Calculated properties

- CaLa2Se4 (space group Fd-3m): r2SCAN V/N 34.5 A^3/atom
- Y3Ag2In (space group P4/mmm): HSEsol calculated E_gap 0.00 eV
- FrK3Cl4 (space group Cmmm): HSE06 a 9.348 Å, unit-cell parameter b 13.18 Å, lattice parameter c 4.636 Å, volumetric mass density 2.804 g/cm³, mean NN distance 3.221 Å
- Lu2HfZrN2O4 (space group C2): MACE-MPA-0+D3(BJ) (machine-learned potential) compression modulus 177 GPa
- Pd3Ag (space group C2/m): PET-OMAD-S (machine-learned potential) V/N 15.0 A^3/atom
- CdZn2S3 (space group Cc), at 8 GPa: r2SCAN d_max from Zn to its first coordination shell 2.281 Å, relative change in volume ΔV/V0 -8.731 %
- AlVO4 (space group F-43m): PET-OMAD-S (machine-learned potential) shear modulus (VRH average) 22.38 GPa, VRH Young's modulus 62.32 GPa, elastic modulus C11 114.4 GPa, elastic modulus C12 87.19 GPa, elastic modulus C44 31.28 GPa, Poisson's ratio (Voigt–Reuss–Hill average) 0.392
- TlNaCdO2 (space group C2/m): PBEsol min. optical phonon freq. at Γ (imag. as negative) 35.20 cm^-1
- Hg2STe (space group P-4m2), ε_biax = +1% in the (001) plane: HSE06 V/N 30.8 A^3/atom
- α-SnS: PET-MAD-S 1.6 (machine-learned potential) (remark: without LO-TO splitting) top zone-centre optical mode 278 cm^-1
- Zr2VAl3 (space group R-3m), ε_[0001] = +2.4%, uniaxial: PBEsol V/N 17.5 A^3/atom
- BaSrCa3O5 (space group Cm): HSE06 calculated E_gap 4.55 eV